Calculated properties

1. Al-doped m-Hf<sub>0.5</sub>Zr<sub>0.5</sub>O<sub>2</sub> (P21/c), 12.5 cat% Al, with 3.12% compensating O vacancies, film constrained in plane to the (001) net of the polar phase, biaxially strained by 0%, own lowest-energy orientation, alloy modeled by one Hf<sub>14</sub>Zr<sub>14</sub>Al<sub>4</sub>O<sub>62</sub> SQS: DFT (PBEsol) (remark: not checked against measurements) mean static permittivity (at fixed strain) 18.6, static permittivity normal to the film (at fixed strain, with its long axis along the film's normal and its twofold axis in the film's plane) 16.2, mean optical permittivity 4.92, lowest principal static permittivity (at fixed strain) 16.1, middle principal static permittivity (at fixed strain) 19.7, highest principal static permittivity (at fixed strain) 20.2
2. amorphous Ga-Zn oxide (Ga:Zn = 1:1), Ga atom (bonded to 4 O at 1.83 to 1.85 Å), defect-free, quenched sample 1: HSE06 on r²SCAN geometries (remark: such values missed their lab check; a learned potential made the glass) quadrupole coupling C_Q of ⁷¹Ga -17.2 MHz
3. HCl adsorbed on low-cristobalite SiO<sub>2</sub>(101) with a surface NH<sub>2</sub> density of 4.9 nm⁻², coverage 0.61 per nm², reacted: split into Cl (unbound) and H (on N), 1 Cl-H bond opened: HSE06-D3//r²SCAN+rVV10 (remark: not checked against measurements; the surface is metastable, as it has a lower form; other products may be lower) reactive adsorption energy from the gas (negative if exothermic) -0.79 eV
4. gaseous WO2H, name: hydridodioxotungsten: ωB97M-V//ωB97X-D3(BJ) (remark: a ground state's spin is unsure; spin-contaminated) change in the anion's energy on relaxing from the neutral's geometry -0.31 eV
5. Si substituting for Cu at the (112)[1-10] symmetric tilt grain boundary in θ-CuAl2, most stable site, one solute atom per 0.83 nm²: DFT (r2SCAN) shortest Si-Cu distance from the solute 2.37 Å, shortest Si-Al distance from the solute 2.54 Å, Bader charge of the Si solute -1.71 e, Voronoi volume of the Si solute 14.6 Å³
6. product complex of the gas-phase abstraction Ni(tmeda)Cl2 + OH → Ni(CH3N(CH3)CH2CHN(CH3)CH3)Cl2 + H2O, doublet; tmeda: tetramethylethylenediamine: ωB97X-D3(BJ) (ωB97X-V for some structures) (remark: spin-contaminated) entropy at 298 K and 1 bar relative to the separated reactants -120.7 J/(mol K)
7. substitutional F at the Ni site 3.3 Å below the Ni/Si-terminated NiSi(010) surface, lattice parameters b < a < c, F moves off the lattice site on relaxation: r²SCAN+rVV10 on rescaled rev-vdW-DF2 geometries (remark: the same calculation in rev-vdW-DF2 missed its lab check on pure metals) substitution energy (F taken from gaseous HF minus ½ H2, Ni returned to ferromagnetic solid Ni) 3.25 eV, segregation energy (from the like site 5.0 Å deep, negative if this site is favored) -0.16 eV
8. hawleyite (cadmium monosulfide), Ta interstitial defect (Ta<sub>i</sub>), at the chemical-potential limit giving the lowest formation energy, Δμ(Ta) = -0.63 eV (elemental reference): r²SCAN with HSE06 band edges (remark: a lower state may be missing; not checked against measurements) formation energy with Fermi level at valence band top (charge +2) 1.11 eV, formation energy with Fermi level at valence band top (charge +1) 2.93 eV
9. surface reaction N(CH<sub>3</sub>)<sub>2</sub>_ads → CH<sub>3</sub>NCH<sub>2</sub>_ads + H_ads on single-crystal Mo(111): rev-vdW-DF2 (remark: not checked against measurements) reaction energy (each species adsorbed separately) -0.30 eV
10. isolated neutral Hg–Pb atom pair, lowest electronic state found, relative to the separated-atom limit: scalar-relativistic ωB97M-V (remark: not checked against measurements) interaction energy (0.45 Å apart) 8448.0 eV, interaction energy (0.5 Å apart) 5907.6 eV, interaction energy (0.6 Å apart) 3148.1 eV, interaction energy (0.7 Å apart) 1801.7 eV, interaction energy (0.8 Å apart) 1071.2 eV, interaction energy (0.9 Å apart) 658.7 eV
11. CF<sub>3</sub>COOH adsorbed on Cl-terminated Si(100)-(2×1) with one Cl per dimer atom, adsorbed without dissociation, 0.85/nm²: rev-vdW-DF2//r²SCAN+rVV10 (remark: not checked against measurements; at best metastable, as a reacted form is lower in r2SCAN+rVV10) adsorption energy (negative if bound) -0.24 eV
12. amorphous HfO<sub>2</sub> surface bearing 6.7 OH groups per nm², reaction [C4H10N]* + Hf(NMe2)4 → NMe2* + [C4H10N]Hf(NMe2)3 (Hf(NMe2)4 = tetrakis(dimethylamido)hafnium) at a full inhibitor layer of butylamine (bound by BuNH2 + OH* → C4H10N* + H2O; 4.2 per nm²), less one molecule per cell,, 1.19 nm² periodic slab, gas held at 10 Pa: transition-state theory on HSE06-D3(BJ)//r²SCAN+rVV10 (remark: not checked against measurements; from a constrained structure, not a true saddle; in the adsorbed product the ligand only bridges to the surface; one patch of a glass that a learned potential made; the constraint may raise the top; the products lie above the transition state; with estimated vibrations) log10 of the net rate per site in s⁻¹, ignoring competing reactions (150 °C) -11.2, log10 of the net rate per site in s⁻¹, ignoring competing reactions (250 °C) -10.6, log10 of the net rate per site in s⁻¹, ignoring competing reactions (350 °C) -10.1